First-principles data

Calculations on rhombohedral LaTi₂FeO₆ (R3, #146) with PBEsol yield a reflectance at 589 nm of 13.96 %, a real part of the complex refractive index at 589 nm of 2.134, an extinction coefficient k at 589 nm of 0.314, a real part of the complex refractive index at 193 nm of 2.240 and an extinction coefficient k at 193 nm of 1.263.

Calculations on Ti2Ni6B (Fm-3m) with PBEsol yield a reflectance at 589 nm of 61.35 %, a real part of the complex refractive index at 589 nm of 5.147, an extinction coefficient k at 589 nm of 3.935, a real part of the complex refractive index at 193 nm of 1.230 and an extinction coefficient k at 193 nm of 2.065.

With r2SCAN, we obtain for orthorhombic bismuth trisulfide (Pccn, #56) (+1.6% (001) biaxial strain) an a of 5.709 angstrom, a cell length b of 16.01 angstrom, a c lattice constant of 6.605 angstrom, a theoretical density of 5.657 g cm⁻³, a mean nearest-neighbour distance of 2.588 angstrom and a minimum first-shell distance around Bi of 2.573 angstrom. Experimentally, unstrained Bi2S3 (bismuthinite, Pnma) has a density of 6.5 g/cm³ (natural mineral).

With SevenNet-0 (machine-learned potential), we obtain for orthorhombic MgTaO₃ (Cmcm, #63) a mean atomic volume of 15.6 Å³/atom.

With PET-OMat-S (machine-learned potential), we obtain for FeRuPt4Ni4 (P4mm) an E_f of -0.05 eV atom⁻¹.

With r2SCAN, we obtain for trigonal CoTeBr (P3m1, #156) a conduction-band effective mass of 1.79 m₀.

Calculations on monoclinic LiAlSiGeO₆ (P2, #3) (+0.5% (010) biaxial strain) with GW (G0W0 from HSE06) yield a calculated minimum direct band gap of 8.184 eV.

Calculations on triclinic ordered CuGa₂S₃I₀.₅Br₀.₅ (P1, #1) (6 GPa) with PBEsol yield a conduction-band effective mass of 0.24 m₀.